Simulation summary

| formula | space group | system | experiment | method | remark | result |
|---|---|---|---|---|---|---|
| Zn5S3TeSe | No. 1 | - | - | GGA-PBE | - | computed electronic band gap 1.67 eV |
| ordered Sc0.75In0.25N | No. 65 | V_In^{×} defect, 32-atom cell | - | GGA-PBEsol | - | mean radial displacement of the defect's first coordination shell (positive outward) 0.088 angstrom; largest host-atom relaxation distance 0.099 angstrom |
| Si2N2O(010) surface | No. 36 | 11.1 Å film | - | GGA-PBE | - | average distance from each atom to its closest neighbor 1.660 angstrom; height difference between the highest and lowest nuclei in the film 9.774 angstrom; shortest interatomic distance 1.613 angstrom |
| PtSeTe | No. 156 | Se_Pt^{×} defect, 27-atom cell, from the pure elements | - | GGA-PBE | - | formation enthalpy 1.55 eV |
| ordered Ge0.5Si2.5N4 | No. 6 | V_Si^{×} defect (site 2 of 5), 28-atom cell, from the pure elements | - | PET-OMat-S (machine-learned potential) | - | formation enthalpy 11.18 eV |
| AuCu2AsSe2S2 | No. 35 | - | - | PET-OMat-S (machine-learned potential) | - | volume per atom 21.8 A^3/atom |
| Nb4CP3 | P3m1 | - | - | r²SCAN | - | DOS within ~0.4 eV of EF 0.467 states/eV per atom |
| Bi3SbSe3Te3 | No. 6 | 2D form, 1 layer | - | LDA | doubtful: it includes the strain energy of another functional's geometry | formation energy per atom -0.20 eV per atom |
| zeta-Fe2N-type W2C | - | - | - | GGA-PBE | - | DOS within ~0.4 eV of EF 0.490 states/eV per atom |
| ordered Mo0.25W0.75S3 | No. 75 | - | - | TPSS | doubtful: it includes the strain energy of another functional's geometry | formation energy per atom -0.24 eV per atom |
| TiNiSi4 | No. 166 | Ge_Si defect (7-fold site), 1 in 16 | - | GGA-PBEsol | - | substitutional energy 0.29 eV |
| hcp Rh(0001) surface | - | 8.7 Å film | - | GGA-PBEsol | - | DOS within ~0.2 eV of EF 1.968 states/eV per atom |
| GaTe | No. 160 | 2D form, 1 layer | - | PBE+D3(BJ) | - | average electron effective mass 0.28 m_0 |
| B1 KI(001) surface | - | 7.2 Å film | bulk KI (Fm-3m): band gap = 6.34 eV | HSE06@PBE | - | computed electronic band gap 4.87 eV |
| YAl3O6 | No. 146 | - | - | AM05 | - | formation energy per atom -3.11 eV per atom |
| CsRb3Li2In2Cl12 | No. 160 | - | - | SevenNet-0 (machine-learned potential) | - | formation energy per atom -1.71 eV per atom |
| SnBiSbTe4 | No. 12 | - | - | PET-OMat-S (machine-learned potential) | doubtful: it includes the strain energy of another functional's geometry | formation energy per atom -0.21 eV per atom |
| ordered Hf0.125Ti0.875Si | No. 6 | V_Si^{×} defect (site 3 of 8), 32-atom cell, from the pure elements | - | MACE-MPA-0 (machine-learned potential) | - | formation enthalpy 2.16 eV |
| Mn3Sn | P63/mmc | (0001) surface, 4.3 Å film | - | r²SCAN | - | work function Φ 4.22 eV |
| HfTi2NbN4(010) surface | No. 12 | 4.6 Å film | - | r2SCAN+SOC | - | DOS within ~0.2 eV of EF 0.621 states/eV per atom |
| Fe2PtNi | No. 47 | - | - | GGA-PBE | - | volume per atom 12.7 A^3/atom |
| In | - | (10-11) film, about 12 Å thick | - | PBE+rVV10L | - | work function Φ 3.72 eV |
| hcp Ni(10-10) surface | - | 10.8 Å film | - | GGA-PBE | - | net magnetic moment μ 0.65 μB/atom |
| AgCdSb | No. 216 | - | - | GGA-PBE | - | a 6.688 angstrom; density ρ 7.595 g/cm^3; average distance from each atom to its closest neighbor 2.896 angstrom; average nearest-neighbor distance around Ag (CN = 8) 2.896 angstrom |